First-principles data

Calculations on Be at the C position (BeC) in 4H-silicon carbide [P63mc] (4H polytype, charge +1, spin 3/2, on the quasi-cubic site of C, about C3v symmetry, nucleus: Be with 4 Si at 2.10 to 2.11 Å, part of the defect and with the most spin) with DD-PBE0 on HSE06 geometries (remark: this charge is never the stable one) yield an isotropic ⁹Be hyperfine coupling a of -6.67 MHz, an axial ⁹Be hyperfine coupling b (A∥ = a + 2b) of -0.08 MHz, a quadrupole coupling eQVzz/h of ⁹Be of 0.03 MHz and a net spin on the atom (in its Voronoi cell) of 0.954 electrons. Calculations on a defect pair of Be at the Ga position and antisite As on the Ga sublattice (BeGa–AsGa) in gallium arsenide (GaAs) (charge 0, spin 1/2, about Cs symmetry, nucleus: Be with 4 As at 2.27 to 2.29 Å, part of the defect, 6.31 Å from the atom with the most spin) with DD-PBE0 on HSE06 geometries yield an isotropic ⁹Be hyperfine coupling a of -0.07 MHz, an axial ⁹Be hyperfine coupling b (A∥ = a + 2b) of -0.18 MHz, a quadrupole coupling eQVzz/h of ⁹Be of 0.18 MHz and a net spin on the atom (in its Voronoi cell) of 0.011 electrons.